First-principles data

NaLiBe2P2 in P-3m1 / GGA-PBEsol / a-axis length: 3.642 Å / cell parameter along the c axis: 7.910 Å / density: 2.009 g/cm³ / mean nearest-neighbour (NN) spacing: 2.358 Å / shortest interatomic distance: 2.104 Å
Al4CO4 in Cmc2_1, No. 36, point defect Pb_Al (site 3 of 3), 6.25% Pb / HSE / a-axis length: 5.798 Å / b lattice parameter: 8.587 Å / cell parameter along the c axis: 9.197 Å / mean distance between the dopant and its 4 nearest neighbours: 2.259 Å / volume change per atom: 2.613 %
intermetallic TaAu in P4/mmm, No. 123 / r²SCAN / a-axis length: 2.885 Å / cell parameter along the c axis: 4.157 Å / density: 18.13 g/cm³ / mean nearest-neighbour (NN) spacing: 2.885 Å / shortest interatomic distance: 2.885 Å
rubidium magnesium cadmium fluoride Rb2MgCdF6 in P4/mmm, No. 123, point defect Bi_Cd, 1 in 4 / r²SCAN / a-axis length: 6.036 Å / cell parameter along the c axis: 4.365 Å / mean distance between the dopant and its 6 nearest neighbours: 2.259 Å / volume change per atom: 4.520 %